Computed values

orthorhombic AsCa2H (Cmcm), Pb_{Ca} center (12-fold site), site fraction 1/16 / SevenNet-0+D3(BJ) (machine-learned potential) / substitution energy 2.24 eV
trigonal C6Mo3Si2Ti (P3m1), vanadium substitutional on titanium, site fraction 1/4 / HSE / substitution energy 0.44 eV
cubic AgLaPt4 (F-43m), In_{Ag} center, site fraction 1/8 / PET-OMAD-S (machine-learned potential) / substitution energy -1.22 eV
RhPd3Te6 (R3), In substituting for Pd (site 2 of 3), 1 in 12 / vdW-DF2 (remark: doubtful: it includes the strain energy of another functional's geometry) / substitution energy -0.20 eV
MgO8Cl2 (P21/c), N substituting for O (site 4 of 4), 1 in 32 / HSE (remark: doubtful: it includes the strain energy of another functional's geometry) / substitution energy 4.65 eV
hexagonal Ca3InNa3P4 (P6_3mc), Sr_{Na} center, site fraction 1/12 / HSE (remark: doubtful: it includes the strain energy of another functional's geometry) / substitution energy 0.05 eV
Ti5V3C2N2 (Cm), Si substituting for C (next to 3 Ti and 3 V), 1 in 4 / HSE (remark: doubtful: it includes the strain energy of another functional's geometry) / substitution energy 3.08 eV
Ba2Ag5BiS6 (C2/m), P substituting for S (next to 1 Ag, 3 Ba and 2 Bi), 1 in 18 / r2SCAN+SOC (remark: doubtful: it includes the strain energy of another functional's geometry) / substitution energy 2.08 eV